DFT results

Q: What does HSE06 hybrid DFT give for a neutral Pt-on-Fe antisite (next to 4 Co and 10 Fe) in Co2Fe9Pt (space group #123) (24-atom cell, from the pure elements) (remark: doubtful: it includes the strain energy of another functional's geometry)?
A: The formation energy is -0.36 eV.

Task: estimate the HSE06 hybrid DFT result for the (100) surface of BaCu2Sb2 (space group P4/nmm) (9.3 Å film) (remark: doubtful: it includes the strain energy of another functional's geometry).
Answer: surface energy 0.65 J/m2

Task: estimate the HSE06 hybrid DFT result for B2GeRh5Sc2 (space group #127).
Answer: density of states within about 0.4 eV of the Fermi level 0.172 states/eV per atom

Q: What does HSE06 hybrid DFT give for AlCuRhSc (space group #216)?
A: The density of states within about 0.2 eV of the Fermi level is 0.438 states/eV per atom and the mean Fermi velocity is 6.671 10⁵ m/s.